Task: estimate the HSE06-D3(BJ)//r2SCAN+rVV10 result for the reaction HfCl4 → HfCl3* + Cl* at a full inhibitor layer of aniline (bound by aniline → aniline*; 3.3 per nm²) on amorphous HfO2 with 6.7 F per nm² (1.19 nm² cell) (remark: not checked against measurements; a surface atom is drawn up, over an unknown barrier; one patch of a glass that a learned potential made; the slab has a lower form).
Answer: final-state energy with products adsorbed, relative to reactants at infinite separation -0.75 eV